With r²SCAN, we obtain for the (100) facet of monoclinic Ag2TeO3 (No. 14) a surface energy of 0.27 J/m2.

Calculations on orthorhombic Fe3Al2B2 (No. 65) with r²SCAN yield a width of the hyperbolic range of photon energy of 0.00 eV, a chroma C* of 5, a lightness L* of 73, a redness a* of 4, a yellowness b* of 3 and a least plasma energy over polarisations of 1.90 eV.